First-principles data

ZrLiSi (P-6m2) by DFT-r2SCAN → bulk resistivity × MFP, basal plane 28.88 10⁻¹⁶ Ω m², ρ0λ along c 9.704 10⁻¹⁶ Ω m²
Ca2Zn2SiAl (P-6m2) by DFT-PBEsol → bulk resistivity × MFP, basal plane 17.54 10⁻¹⁶ Ω m², ρ0λ along c 12.01 10⁻¹⁶ Ω m², Poisson's ratio from the Hill-averaged bulk and shear moduli 0.203, isotropic aggregate VP 5.357 km s⁻¹, polycrystalline transverse sound velocity 3.270 km s⁻¹, Debye characteristic temperature from elastic data 391.3 K
AuPd2Zn (I4/mmm) by DFT-r2SCAN → bulk resistivity × MFP, basal plane 14.86 10⁻¹⁶ Ω m², ρ0λ along c 9.505 10⁻¹⁶ Ω m²
Au (R-3m) by DFT-PBEsol → bulk resistivity × MFP, basal plane 8.311 10⁻¹⁶ Ω m², ρ0λ along c 8.935 10⁻¹⁶ Ω m²
Rh (P63/mmc), -1% biaxial strain in the (0001) plane by DFT-PBEsol → bulk resistivity × MFP, basal plane 4.222 10⁻¹⁶ Ω m², ρ0λ along c 3.356 10⁻¹⁶ Ω m², elastic strain energy 4.993 meV atom⁻¹, direction-averaged in-plane stress σip (positive for tension) -6.429 GPa
ZnPt2Ga (I4/mmm) by WC → bulk resistivity × MFP, basal plane 16.38 10⁻¹⁶ Ω m², ρ0λ along c 6.810 10⁻¹⁶ Ω m²
ScTiP (P4/nmm) by DFT-PBEsol → bulk resistivity × MFP, basal plane 9.428 10⁻¹⁶ Ω m², ρ0λ along c 18.77 10⁻¹⁶ Ω m², Poisson's ratio from the Hill-averaged bulk and shear moduli 0.262, isotropic aggregate VP 7.325 km s⁻¹, polycrystalline transverse sound velocity 4.159 km s⁻¹, Debye characteristic temperature from elastic data 544.8 K
Ta (Im-3m), -1.5% biaxial strain in the (111) plane, other dimensions held by DFT-PBEsol → bulk resistivity × MFP, basal plane 4.013 10⁻¹⁶ Ω m², ρ0λ along c 3.958 10⁻¹⁶ Ω m², elastic strain energy 11.29 meV atom⁻¹, direction-averaged in-plane stress σip (positive for tension) -7.223 GPa
SrPdCu4 (P-6m2) by DFT-PBEsol → bulk resistivity × MFP, basal plane 17.05 10⁻¹⁶ Ω m², ρ0λ along c 15.74 10⁻¹⁶ Ω m², Poisson's ratio from the Hill-averaged bulk and shear moduli 0.313, isotropic aggregate VP 4.574 km s⁻¹, polycrystalline transverse sound velocity 2.385 km s⁻¹, Debye characteristic temperature from elastic data 316.5 K
Rh3Zn (P4/mmm), constrained to the Cu3Zn lattice by DFT-r2SCAN → bulk resistivity × MFP, basal plane 5.710 10⁻¹⁶ Ω m², ρ0λ along c 8.331 10⁻¹⁶ Ω m²
MoSi2C3 (P3m1) by DFT-PBEsol → bulk resistivity × MFP, basal plane 20.58 10⁻¹⁶ Ω m², ρ0λ along c 99.68 10⁻¹⁶ Ω m², Poisson's ratio from the Hill-averaged bulk and shear moduli 0.265, isotropic aggregate VP 9.129 km s⁻¹, polycrystalline transverse sound velocity 5.163 km s⁻¹, Debye characteristic temperature from elastic data 766.6 K
VNbC (R3m) by DFT-PBEsol → bulk resistivity × MFP, basal plane 10.42 10⁻¹⁶ Ω m², ρ0λ along c 9.209 10⁻¹⁶ Ω m²
Ba3La (P-6m2) by DFT-r2SCAN → bulk resistivity × MFP, basal plane 24.90 10⁻¹⁶ Ω m², ρ0λ along c 32.21 10⁻¹⁶ Ω m²
NbAu2 (I4/mmm) by DFT-PBEsol → bulk resistivity × MFP, basal plane 12.70 10⁻¹⁶ Ω m², ρ0λ along c 13.25 10⁻¹⁶ Ω m²
NbRh2Cu (P4/mmm) by DFT-r2SCAN → bulk resistivity × MFP, basal plane 21.36 10⁻¹⁶ Ω m², ρ0λ along c 25.07 10⁻¹⁶ Ω m²
AlRh (I41/amd), constrained to the AlCu lattice by DFT-r2SCAN → bulk resistivity × MFP, basal plane 8.993 10⁻¹⁶ Ω m²
PtZn2Ga (P4/mmm) by DFT-PBEsol → bulk resistivity × MFP, basal plane 11.48 10⁻¹⁶ Ω m², ρ0λ along c 10.73 10⁻¹⁶ Ω m², Poisson's ratio from the Hill-averaged bulk and shear moduli 0.376
TiCoGe2Si2 (R3m) by DFT-PBEsol → bulk resistivity × MFP, basal plane 18.49 10⁻¹⁶ Ω m², ρ0λ along c 16.06 10⁻¹⁶ Ω m², Poisson's ratio from the Hill-averaged bulk and shear moduli 0.283, isotropic aggregate VP 6.328 km s⁻¹, polycrystalline transverse sound velocity 3.481 km s⁻¹, Debye characteristic temperature from elastic data 467.0 K
WPd3 (I4/mmm) by DFT-PBEsol → bulk resistivity × MFP, basal plane 7.886 10⁻¹⁶ Ω m², ρ0λ along c 24.31 10⁻¹⁶ Ω m²
CuNiSb (P4/nmm) by DFT-PBEsol → bulk resistivity × MFP, basal plane 8.541 10⁻¹⁶ Ω m², ρ0λ along c 9.511 10⁻¹⁶ Ω m², Poisson's ratio from the Hill-averaged bulk and shear moduli 0.343, isotropic aggregate VP 4.502 km s⁻¹, polycrystalline transverse sound velocity 2.204 km s⁻¹, Debye characteristic temperature from elastic data 298.6 K
TiZn2Sb (I-4m2), constrained to the ZrZn2Sb lattice by DFT-PBEsol → bulk resistivity × MFP, basal plane 14.85 10⁻¹⁶ Ω m², ρ0λ along c 22.68 10⁻¹⁶ Ω m²
Hf2MoSb (P4/mmm) by DFT-r2SCAN → bulk resistivity × MFP, basal plane 14.54 10⁻¹⁶ Ω m², ρ0λ along c 9.161 10⁻¹⁶ Ω m²
V2Cu2C (R-3m) by DFT-PBEsol → bulk resistivity × MFP, basal plane 10.13 10⁻¹⁶ Ω m², ρ0λ along c 11.25 10⁻¹⁶ Ω m², Poisson's ratio from the Hill-averaged bulk and shear moduli 0.368, isotropic aggregate VP 5.902 km s⁻¹, polycrystalline transverse sound velocity 2.695 km s⁻¹, Debye characteristic temperature from elastic data 402.8 K
ZrWMo (I4mm) by DFT-r2SCAN → bulk resistivity × MFP, basal plane 7.304 10⁻¹⁶ Ω m², ρ0λ along c 16.04 10⁻¹⁶ Ω m²
CaZn3Ga (I4mm) by DFT-PBEsol → bulk resistivity × MFP, basal plane 9.837 10⁻¹⁶ Ω m², ρ0λ along c 10.06 10⁻¹⁶ Ω m², Poisson's ratio from the Hill-averaged bulk and shear moduli 0.315, isotropic aggregate VP 4.268 km s⁻¹, polycrystalline transverse sound velocity 2.220 km s⁻¹, Debye characteristic temperature from elastic data 280.8 K
Cd3Pd (I4/mmm) by BEEF-vdW → bulk resistivity × MFP, basal plane 9.738 10⁻¹⁶ Ω m², ρ0λ along c 14.92 10⁻¹⁶ Ω m²
Au2AgGa (P4/mmm), constrained to the Pd2AgGa lattice by DFT-PBEsol → bulk resistivity × MFP, basal plane 7.864 10⁻¹⁶ Ω m², ρ0λ along c 9.249 10⁻¹⁶ Ω m²
HfPtS2 (R-3m) by DFT-r2SCAN → bulk resistivity × MFP, basal plane 20.75 10⁻¹⁶ Ω m², ρ0λ along c 16.53 10⁻¹⁶ Ω m²
VCuAl (I4mm) by DFT-r2SCAN → bulk resistivity × MFP, basal plane 11.12 10⁻¹⁶ Ω m², ρ0λ along c 23.59 10⁻¹⁶ Ω m²
RuCuZn2 (P4/mmm) by DFT-r2SCAN → bulk resistivity × MFP, basal plane 10.56 10⁻¹⁶ Ω m², ρ0λ along c 17.25 10⁻¹⁶ Ω m²
MgNi2AuN (P4/mmm) by SG4 → bulk resistivity × MFP, basal plane 11.82 10⁻¹⁶ Ω m², ρ0λ along c 10.74 10⁻¹⁶ Ω m², Poisson's ratio from the Hill-averaged bulk and shear moduli 0.342, isotropic aggregate VP 5.062 km s⁻¹, polycrystalline transverse sound velocity 2.482 km s⁻¹, Debye characteristic temperature from elastic data 364.1 K
Rh3Pt (I4/mmm) by DFT-r2SCAN → bulk resistivity × MFP, basal plane 3.518 10⁻¹⁶ Ω m², ρ0λ along c 3.973 10⁻¹⁶ Ω m²